TaCoSi (F-43m, no. 216) by r2SCAN meta-GGA → B_0 219 GPa